TiMo3N4 (P-3m1)
functional: LDA
calculated band gap: 0.00 eV

tritin tetranitride (R-3m, rhombohedral)
functional: HSE06
calculated band gap: 1.26 eV
lab value: Sn3N4 (γ, spinel, Fd-3m): band gap 1.55 eV

NaScCdCl6 (P3, trigonal)
functional: PBEsol
calculated band gap: 2.65 eV

ScSeCl (F-43m, cubic)
functional: DD-r2SCANH
calculated band gap: 2.49 eV

Cs4Na2Li2TeSe3 (Fmm2, orthorhombic)
functional: PBEsol
calculated band gap: 2.23 eV

InCrO2 (R-3m, rhombohedral), +1.5% biaxial strain in the (11-20) plane
functional: HSE06
remark: doubtful
calculated band gap: 0.53 eV

TaMoRu4Rh2 (P4/mmm, tetragonal)
functional: HSE06
calculated band gap: 0.00 eV

ZrZn2Ga (Fm-3m, cubic)
functional: PBEsol
calculated band gap: 0.00 eV

Sn3Ge8Si (P3m1, trigonal), +6.75% shear strain between [11-20] and [0001]
functional: optB88-vdW
calculated band gap: 0.00 eV

BaPdZn2 (R-3m), +3.6% biaxial strain in the (0001) plane
functional: LDA
calculated band gap: 0.00 eV

Na2LaBiTeS3 (Pm, monoclinic), +1% uniaxial strain along [001]
functional: rVV10
calculated band gap: 1.76 eV

VCrPt4 (Pmmm, orthorhombic), +3% uniaxial strain along [010]
functional: AM05
calculated band gap: 0.00 eV

CaAl2Te4 (P4/nbm), -0.5% biaxial strain in the (001) plane
functional: HSE06
calculated band gap: 1.98 eV

Sc3InN4 (Pm-3m, cubic), at 6 GPa
functional: GW (G₀W₀@HSE06)
calculated band gap: 1.19 eV

Ge2SiC (Pmm2, orthorhombic)
functional: r2SCAN+D3(BJ)-ATM
calculated band gap: 0.00 eV

Pb2Sn2HgS5 (Cm), +1.5% biaxial strain in the (010) plane
functional: TASK
calculated band gap: 1.28 eV

Li3ScBi2 (P-3m1, trigonal)
functional: HSE06
calculated band gap: 0.00 eV

CdZn6S7 (R3m, rhombohedral), +5.4% shear strain between [11-20] and [0001]
functional: HSE06
calculated band gap: 2.72 eV

magnesium telluride (F-43m, cubic), +2% uniaxial strain along [001]
functional: LAK
calculated band gap: 3.15 eV
lab value: unstrained MgTe (zincblende, F-43m): band gap 3.4 eV (direct, low temperature)

TaPd3Si2 (P4/mmm)
functional: PBEsol
calculated band gap: 0.00 eV

lanthanum orthoantimonate (I41/a, tetragonal)
functional: HSE06
calculated band gap: 4.59 eV

Cs2AlF5 (P4/mmm)
functional: sX-LDA
calculated band gap: 8.10 eV

W4Si3Ge5 (Imm2), at 15 GPa
functional: HISS+SOC
calculated band gap: 0.00 eV

cinnabar-type mercury monoxide, +2.4% uniaxial strain along [0001], other dimensions held
functional: r2SCAN+D3(BJ)
remark: doubtful: two programs disagree under rVV10
calculated band gap: 1.71 eV
lab value: unstrained HgO (Pnma): band gap 2.2 eV